Calculated properties

With HSE06, we obtain for a vanadium-on-Si substitution in zircon-type hafnium silicate (remark: this method missed its lab check on levels) an E_ZPL (electron capture, initial charge +1) of 4.02 eV, a lattice reorganization energy λ (e⁻ capture, initial q = +1) of 1.29 eV, a mean phonon energy of the q → q − 1 electron-capture transition with q = +1 of 101 meV, a Huang–Rhys factor S (lower bound, electron capture, q = +1) of 12.8, a classical NMP barrier (e⁻ capture, initial charge state +1) of 1.46 eV and a peak photon energy emitted if electron capture by the +1 charge state is radiative of 2.74 eV. With RPBE at r2SCAN's lattice, we obtain for a Zn-on-Al substitution neighboring a Si-on-Al substitution in aluminum nitride (charge +1, C1 symmetry, atom: the defect's Si, with 4 N as neighbours) an Einstein wavenumber ν̃_E in the stiffest direction with the remaining atoms held fixed of 570 cm-1. With LAK on r2SCAN geometries, we obtain for an O atom (bonded to 3 In and 1 Zn; 2.61 Å from the defect) at an O vacancy (charge +2; the missing O was bonded to 4 In; nearest metals In at 2.4 Å, In at 2.4 Å, In at 2.7 Å, In at 2.9 Å and Zn at 3.6 Å) in a-In-Zn-O (cation ratio In:Zn = 2:1) (remark: such values missed their lab check; a learned potential made the glass) a ¹⁷O C_Q of 4.07 MHz. With PBEsol on HSE06 geometries, we obtain for Al on Hf's site next to F on O's site in HfO2 (Pca21) (charge -1, spin 1/2, on the O site with 3 Hf at a mean 2.10 Å, about C1 symmetry, nucleus: Al with 5 O at 1.89 to 2.00 Å and 1 F at 1.94 Å, part of the defect, 3.94 Å from the atom with the most spin) (remark: this charge is never the stable one; the electron may be partly the host's own; the isotropic part lacks core polarization) an isotropic ²⁷Al HFCC of 0.04 MHz and a b(²⁷Al) = (A∥ − A_iso)/2 of -0.37 MHz. With LAK on r2SCAN geometries, we obtain for a Zn atom (neighbours O at 1.93, 1.95 and 2.07 Å; H at 1.68 Å; nearest metal Ga at 3.03 Å; 1.68 Å from the defect) at an O vacancy holding one H (charge -1; as H on metal; the missing O was bonded to 2 In, 1 Ga and 1 Zn; nearest metals In at 1.7 Å, Ga at 1.8 Å, Zn at 2.3 Å, In at 2.5 Å and Zn at 3.8 Å) in amorphous InGaZnO_x (In/Ga/Zn molar ratio 4/1/1) (remark: such values missed their lab check; a learned potential made the glass; metals trap two of the electrons, and in HSE06 such forms are almost never as stable as charge +1) a ⁶⁷Zn quadrupole coupling constant (C_Q) of -22.5 MHz and a quadrupole asymmetry parameter η of 0.31. Calculations on the reaction PHC(CH3)3* → PH* + H* + CH2C(CH3)2(g) (β-hydride elimination; the group's β H atom goes to a surface As atom that is three or more bonds from its site) at two bonded surface atoms (Ga-PHC(CH3)3 and As-H) on otherwise bare GaAs(110) (1.35 nm² supercell) with ωB97M-V//r2SCAN+rVV10 (remark: not checked against measurements; a higher saddle may lie on the way) yield an activation energy of 2.86 eV and a reverse activation energy from an intermediate of 1.55 eV. With LAK on r2SCAN geometries, we obtain for an O atom (bonded to 2 In, 1 Ga and 1 Zn; to 1 In, 1 Ga and 2 Zn without the defect; 2.00 Å from the defect) at an O vacancy with one H 4.0 Å away (charge +1; as H on metal; the missing O was bonded to 1 In and 2 Zn; the metals nearest to the vacant site are Zn at 1.8 Å, In at 2.2 Å, Zn at 2.3 Å, In at 2.8 Å and Ga at 3.1 Å) in non-crystalline InGaZnO₄ formed by cooling at 270 kelvin per picosecond (remark: such values missed their lab check; a learned potential made the glass; includes a lasting rearrangement of the glass) a ¹⁷O C_Q of -2.40 MHz. With DLPNO-CCSD(T)/CBS//B3LYP-D4 plus ωB97M-V/SMD solvation, we obtain for Si-C bond breaking by OH⁻ in the water-solvated Si(OH)₃-CH₃ cluster model of a low-permittivity organosilicate (plus 2 explicit H2O, etchant conc. 1 M, proceeding associatively) (remark: this method missed its lab check; the change with temperature is unreliable; B3LYP-D4 and ωB97M-V disagree, so the saddle may be misplaced) a log10 of the Eyring rate constant per bond (s⁻¹) at 80 °C and 1 M etchant of -5.4. With HSE06 on r2SCAN+rVV10 geometries, we obtain for P21/c HfO₂ co-doped with 6.25% Y on the cation sublattice and 3.12% H on the anion sublattice (cell and ions relaxed to zero stress, single Hf₃₀Y₂O₆₂H₂ SQS cell) (remark: not checked against measurements) a calculated E_gap (counting any defect levels) of 5.8 eV. Calculations on the elementary step *Si₂H₆ → *SiH₃SiH₂ + *H on the Ni/Si-terminated (010) facet of NiSi in the cell setting with b < a < c with RPBE//rev-vdW-DF2 (remark: not checked against measurements; an adsorbate has partly split) yield a reaction energy relative to isolated adsorbed species, without coadsorbate interactions of -0.61 eV. With PBEsol ΔSCF on r2SCAN geometries, we obtain for a Si atom (bonded to 3 O at 1.62 to 1.68 Å and 1 Si at 2.46 Å; 1.4 Å from the defect's centre; 3.5 Å into the amorphous SiO2 from the electrode's outer plane) at an O vacancy (3.9 Å into the amorphous SiO2 from the electrode's outer plane) in a stack of a-SiO₂ between two TiN(001) contacts (1.7 extra O/nm²) (remark: atoms' shifts narrowly missed their lab check; one small model of the interface; the frozen core made Si's shifts 12% too large in test molecules) a Si 2p chemical shift relative to the same atom in the absence of the defect of -0.65 eV, a Si 2p binding-energy shift excluding final-state screening, vs. the same atom with no defect of -0.11 eV and a final-state component of the Si 2p CLS vs. the same atom in the defect-free cell of -0.54 eV. Calculations on an ordered monolayer of the sulfonic acid C10H5F17O3S (R-SO3H → RSO3* + ½ H2, R = 1H,1H,2H,2H-perfluorodecyl) on clean Mo(110) (3.58 molecules per square nanometre, with 1 in the computational cell) with optB88-vdW on rev-vdW-DF2 geometries (remark: this kind of calculation missed its lab check; such changes were mostly too negative; noisy by about 0.05 eV) yield a ΔΦ of -0.05 eV. Calculations on the reaction I* + H* → HI(g) (recombinative desorption) at two top atoms that face each other across a trough (Si-I and Ge-H) on H-covered Si(110) surface, apart from the reacting sites (1.25 nm² supercell) with rev-vdW-DF2//r2SCAN+rVV10 (remark: not checked against measurements) yield a reaction energy to the separated products of 2.79 eV. With r2SCAN+rVV10, we obtain for the band of the rock of CH3 bonded to C (mixed with the rock of CH3 bonded to N; C-C stretch of CH3 bonded to C; the highest in wavenumber of 3 such; 5 modes per cell) at the reacting site after the step Hf(NEtMe)4 → Hf(NEtMe)3* + NEtMe* on clean (100) face of germanium with p(2×2)-ordered buckled dimers (1.3 nm² surface cell) (remark: the product may have lower forms) a proportion of the band due to the named motion of 40 %. With rev-vdW-DF2 with HSE06 band edges, we obtain for an interstitial Ar atom in cubic aluminum phosphide (chemical potentials referenced to the elemental phases) (remark: a lower state may be missing; not checked against measurements) a midgap formation energy of 5.05 eV and a thermodynamically stable charge state at EF = E_VBM + Eg/2 of 0.00 e. With optB88-vdW//rev-vdW-DF2, we obtain for Ir(acac)2* + O* → Ir(CH₃C(O)CHC(CH₂)O)(acac)* + OH* on Ir(100) (acac: acetylacetonate) (remark: this method puts whole depositions too far uphill) a reaction energy relative to isolated adsorbed species, without coadsorbate interactions of -0.57 eV.